{"compound": "ordered Hf0.5Zr0.5O2", "space_group": "Pc", "system": "Ti(Hf)–La(Zr) pair, chemically ordered alloy, most stable configuration at every charge state", "method": "DD-r2SCAN", "remark": "the pair may not be bound; the supercell may bias an open shell's anisotropy; not checked against measurements", "lowest principal value of the defect elastic dipole, q = -3, Fermi energy at the valence-band maximum (expansion positive) [eV]": 15.6, "intermediate principal double-force moment of the defect (elastic dipole, positive = expansive), charge -3, Fermi level at the top of the valence band [eV]": 26.6, "most positive principal value of the elastic dipole tensor for charge state -3, Fermi level pinned at the VBM (positive for an expansive defect) [eV]": 34.0}
{"compound": "B4 ZnO", "system": "Na(Zn)–Al(Zn) pair, lowest-energy configuration for each charge state", "method": "HSE", "remark": "not checked against measurements", "lowest principal elastic dipole moment at charge 0 (positive sign: defect expands the lattice) [eV]": 0.0, "middle principal value of the elastic dipole tensor Pij at q = 0 (positive = expands the crystal) [eV]": 0.9, "largest principal value of the elastic dipole tensor in charge state 0 (positive for lattice expansion) [eV]": 2.3}
{"compound": "monoclinic HfO2", "space_group": "P21/c", "system": "La on Hf's site next to interstitial Cu, in its lowest form at each charge", "method": "r²SCAN", "remark": "not checked against measurements", "lowest principal elastic dipole moment at charge 0 (positive sign: defect expands the lattice) [eV]": 16.0, "middle principal value of the elastic dipole tensor Pij at q = 0 (positive = expands the crystal) [eV]": 22.8, "largest principal value of the elastic dipole tensor in charge state 0 (positive for lattice expansion) [eV]": 34.1}
{"compound": "wurtzite GaN", "space_group": "P63mc", "system": "Zn on Ga's site next to interstitial Be, in its lowest form at each charge", "method": "HSE", "remark": "not checked against measurements", "lowest principal value of the defect elastic dipole, q = +1, Fermi energy at the valence-band maximum (expansion positive) [eV]": 6.3, "intermediate principal double-force moment of the defect (elastic dipole, positive = expansive), charge +1, Fermi level at the top of the valence band [eV]": 7.2, "most positive principal value of the elastic dipole tensor for charge state +1, Fermi level pinned at the VBM (positive for an expansive defect) [eV]": 11.1}
{"compound": "diamond-cubic Ge", "system": "Pt(Ge), lowest-energy configuration for each charge state", "method": "DD-r2SCAN", "remark": "the spin is unsure", "lowest principal value of the defect elastic dipole, q = -1, Fermi energy at the valence-band maximum (expansion positive) [eV]": -6.2, "intermediate principal double-force moment of the defect (elastic dipole, positive = expansive), charge -1, Fermi level at the top of the valence band [eV]": -1.2, "most positive principal value of the elastic dipole tensor for charge state -1, Fermi level pinned at the VBM (positive for an expansive defect) [eV]": 7.4}
{"compound": "bixbyite In2O3", "space_group": "Ia-3", "system": "Zr(In)–Mg(In) pair, lowest-energy configuration for each charge state", "method": "HSE", "remark": "not checked against measurements", "lowest principal elastic dipole moment at charge 0 (positive sign: defect expands the lattice) [eV]": -6.3, "middle principal value of the elastic dipole tensor Pij at q = 0 (positive = expands the crystal) [eV]": -5.7, "largest principal value of the elastic dipole tensor in charge state 0 (positive for lattice expansion) [eV]": -5.3}
{"compound": "m-ZrO2", "system": "V(O)–Y(Zr) pair, lowest-energy configuration for each charge state", "method": "DD-r2SCAN", "remark": "not checked against measurements", "lowest principal value of the defect elastic dipole, q = -1, Fermi energy at the valence-band maximum (expansion positive) [eV]": 4.2, "intermediate principal double-force moment of the defect (elastic dipole, positive = expansive), charge -1, Fermi level at the top of the valence band [eV]": 5.5, "most positive principal value of the elastic dipole tensor for charge state -1, Fermi level pinned at the VBM (positive for an expansive defect) [eV]": 10.0}
{"compound": "cubic Sc2O3", "space_group": "Ia-3", "system": "N on O's site next to N on O's site, in its lowest form at each charge", "method": "HSE", "remark": "the supercell may bias an open shell's anisotropy; not checked against measurements", "lowest principal value of the defect elastic dipole, q = +3, Fermi energy at the valence-band maximum (expansion positive) [eV]": 8.1, "intermediate principal double-force moment of the defect (elastic dipole, positive = expansive), charge +3, Fermi level at the top of the valence band [eV]": 15.1, "most positive principal value of the elastic dipole tensor for charge state +3, Fermi level pinned at the VBM (positive for an expansive defect) [eV]": 17.9}
{"compound": "alpha-quartz SiO2", "space_group": "P3_221", "system": "K(i)–Ga(Si) pair, lowest-energy configuration for each charge state", "method": "HSE", "remark": "depends on the cell's size; not checked against measurements", "lowest principal elastic dipole moment at charge 0 (positive sign: defect expands the lattice) [eV]": 6.1, "middle principal value of the elastic dipole tensor Pij at q = 0 (positive = expands the crystal) [eV]": 7.0, "largest principal value of the elastic dipole tensor in charge state 0 (positive for lattice expansion) [eV]": 14.2}
{"compound": "4H-SiC", "system": "Ti(Si)–S(C) pair, lowest-energy configuration for each charge state", "method": "DD-r2SCAN", "remark": "not checked against measurements", "lowest principal value of the defect elastic dipole, q = +1, Fermi energy at the valence-band maximum (expansion positive) [eV]": 8.0, "intermediate principal double-force moment of the defect (elastic dipole, positive = expansive), charge +1, Fermi level at the top of the valence band [eV]": 27.6, "most positive principal value of the elastic dipole tensor for charge state +1, Fermi level pinned at the VBM (positive for an expansive defect) [eV]": 29.5}
{"compound": "Si2N2O", "space_group": "Cmc21", "system": "C on N's site next to a vacancy of O, in its lowest form at each charge", "method": "HSE", "remark": "the supercell may bias an open shell's anisotropy; not checked against measurements", "lowest principal elastic dipole moment at charge 0 (positive sign: defect expands the lattice) [eV]": -15.0, "middle principal value of the elastic dipole tensor Pij at q = 0 (positive = expands the crystal) [eV]": -1.4, "largest principal value of the elastic dipole tensor in charge state 0 (positive for lattice expansion) [eV]": 3.0}
{"compound": "cubic C", "space_group": "Fd-3m", "system": "V(C)–N(C) pair, minimum-energy geometry along the jump path", "method": "HSE", "remark": "a rival form or path lies close; the same calculation in r2SCAN missed its lab check", "lowest principal value of the defect elastic dipole, q = -1, Fermi energy at the valence-band maximum (expansion positive) [eV]": -4.4, "intermediate principal double-force moment of the defect (elastic dipole, positive = expansive), charge -1, Fermi level at the top of the valence band [eV]": -4.4, "most positive principal value of the elastic dipole tensor for charge state -1, Fermi level pinned at the VBM (positive for an expansive defect) [eV]": 8.2}
{"compound": "θ-Al2O3", "space_group": "C2/m", "system": "interstitial Sn, in the lowest form on its migration path", "method": "GGA-PBEsol", "remark": "a rival form or path lies close; not checked against measurements", "lowest principal elastic dipole moment at charge 0 (positive sign: defect expands the lattice) [eV]": 16.7, "middle principal value of the elastic dipole tensor Pij at q = 0 (positive = expands the crystal) [eV]": 31.3, "largest principal value of the elastic dipole tensor in charge state 0 (positive for lattice expansion) [eV]": 51.6}
{"compound": "hexagonal La2O3", "space_group": "P-3m1", "system": "interstitial Co, in the lowest form on its migration path", "method": "GGA-PBEsol", "remark": "the supercell may bias an open shell's anisotropy; not checked against measurements", "lowest principal value of the defect elastic dipole, q = +1, Fermi energy at the valence-band maximum (expansion positive) [eV]": -0.3, "intermediate principal double-force moment of the defect (elastic dipole, positive = expansive), charge +1, Fermi level at the top of the valence band [eV]": -0.3, "most positive principal value of the elastic dipole tensor for charge state +1, Fermi level pinned at the VBM (positive for an expansive defect) [eV]": 7.0}
{"compound": "β-Si3N4", "space_group": "P6_3/m", "system": "Mg(Si)–C(N) pair, lowest-energy configuration for each charge state", "method": "DD-r2SCAN", "remark": "the supercell may bias an open shell's anisotropy; not checked against measurements", "lowest principal elastic dipole moment at charge 0 (positive sign: defect expands the lattice) [eV]": 3.7, "middle principal value of the elastic dipole tensor Pij at q = 0 (positive = expands the crystal) [eV]": 17.0, "largest principal value of the elastic dipole tensor in charge state 0 (positive for lattice expansion) [eV]": 25.4}
{"compound": "tetragonal ZrSiO4", "space_group": "I4_1/amd", "system": "C(i), minimum-energy geometry along the jump path", "method": "r²SCAN", "remark": "a rival form or path lies close; not checked against measurements", "lowest principal value of the defect elastic dipole, q = -2, Fermi energy at the valence-band maximum (expansion positive) [eV]": 11.3, "intermediate principal double-force moment of the defect (elastic dipole, positive = expansive), charge -2, Fermi level at the top of the valence band [eV]": 15.5, "most positive principal value of the elastic dipole tensor for charge state -2, Fermi level pinned at the VBM (positive for an expansive defect) [eV]": 23.0}
{"compound": "B1 MgO", "system": "Na(Mg)–Ga(Mg) pair, lowest-energy configuration for each charge state", "method": "DD-r2SCAN", "remark": "the pair may not be bound; not checked against measurements", "lowest principal value of the defect elastic dipole, q = -2, Fermi energy at the valence-band maximum (expansion positive) [eV]": 22.0, "intermediate principal double-force moment of the defect (elastic dipole, positive = expansive), charge -2, Fermi level at the top of the valence band [eV]": 24.0, "most positive principal value of the elastic dipole tensor for charge state -2, Fermi level pinned at the VBM (positive for an expansive defect) [eV]": 25.8}
{"compound": "cassiterite (SnO2)", "system": "Cd(Sn), lowest-energy configuration for each charge state", "method": "DD-r2SCAN", "remark": "not checked against measurements", "lowest principal value of the defect elastic dipole, q = -2, Fermi energy at the valence-band maximum (expansion positive) [eV]": 11.6, "intermediate principal double-force moment of the defect (elastic dipole, positive = expansive), charge -2, Fermi level at the top of the valence band [eV]": 16.8, "most positive principal value of the elastic dipole tensor for charge state -2, Fermi level pinned at the VBM (positive for an expansive defect) [eV]": 18.2}
{"compound": "zinc-blende BN", "system": "Co(i), minimum-energy geometry along the jump path", "method": "r²SCAN", "remark": "a rival form or path lies close; not checked against measurements", "lowest principal value of the defect elastic dipole, q = +1, Fermi energy at the valence-band maximum (expansion positive) [eV]": 28.3, "intermediate principal double-force moment of the defect (elastic dipole, positive = expansive), charge +1, Fermi level at the top of the valence band [eV]": 41.2, "most positive principal value of the elastic dipole tensor for charge state +1, Fermi level pinned at the VBM (positive for an expansive defect) [eV]": 41.2}
{"compound": "Au", "space_group": "Fm-3m", "system": "Sn on Au's site next to a vacancy of Au, in the lowest form on its migration path", "method": "r²SCAN", "remark": "a rival form or path lies close; the same calculation in PBEsol missed its lab check", "lowest principal elastic dipole moment (positive sign: defect expands the lattice) [eV]": -3.3, "second-largest principal component of the elastic dipole tensor (positive if the defect expands the lattice) [eV]": -2.8, "largest principal value of the elastic dipole tensor (positive for lattice expansion) [eV]": -2.7}
{"compound": "cubic ZnS", "system": "Cr(Zn), lowest-energy configuration for each charge state", "method": "r²SCAN", "remark": "not checked against measurements", "lowest principal elastic dipole moment at charge 0 (positive sign: defect expands the lattice) [eV]": -0.5, "middle principal value of the elastic dipole tensor Pij at q = 0 (positive = expands the crystal) [eV]": 2.8, "largest principal value of the elastic dipole tensor in charge state 0 (positive for lattice expansion) [eV]": 2.8}
{"compound": "zinc-blende ZnSe", "system": "In(Zn)–Cl(Se) pair, lowest-energy configuration for each charge state", "method": "DD-r2SCAN", "remark": "the pair may not be bound; not checked against measurements", "lowest principal value of the defect elastic dipole, q = +2, Fermi energy at the valence-band maximum (expansion positive) [eV]": 8.7, "intermediate principal double-force moment of the defect (elastic dipole, positive = expansive), charge +2, Fermi level at the top of the valence band [eV]": 9.6, "most positive principal value of the elastic dipole tensor for charge state +2, Fermi level pinned at the VBM (positive for an expansive defect) [eV]": 9.6}
{"compound": "tetragonal HfSiO4", "space_group": "I4_1/amd", "system": "Ti(Hf)–P(Si) pair, lowest-energy configuration for each charge state", "method": "DD-r2SCAN", "remark": "the supercell may bias an open shell's anisotropy; not checked against measurements", "lowest principal elastic dipole moment at charge 0 (positive sign: defect expands the lattice) [eV]": -7.5, "middle principal value of the elastic dipole tensor Pij at q = 0 (positive = expands the crystal) [eV]": -4.5, "largest principal value of the elastic dipole tensor in charge state 0 (positive for lattice expansion) [eV]": -4.3}
{"compound": "monoclinic Ga2O3", "system": "S(O)–Be(Ga) pair, lowest-energy configuration for each charge state", "method": "DD-r2SCAN", "remark": "not checked against measurements", "lowest principal value of the defect elastic dipole, q = +3, Fermi energy at the valence-band maximum (expansion positive) [eV]": 2.0, "intermediate principal double-force moment of the defect (elastic dipole, positive = expansive), charge +3, Fermi level at the top of the valence band [eV]": 9.1, "most positive principal value of the elastic dipole tensor for charge state +3, Fermi level pinned at the VBM (positive for an expansive defect) [eV]": 31.2}